Simulation summary

formula & space group & theory & remark & incompressibility [GPa] \\
\hline
Ga1 Ni4 Sc1 & F$\bar{4}$3m & GGA-PBEsol & - & 173 \\
Bi2 Mn1 & Pnnm & GGA-PBEsol & not the ground state & 35 \\
MoWAu10 & C2/m & MACE-MPA-0 (machine-learned potential) & - & 149 \\
Gd3TiO & P-4m2 & GGA-PBEsol & doubtful & 76 \\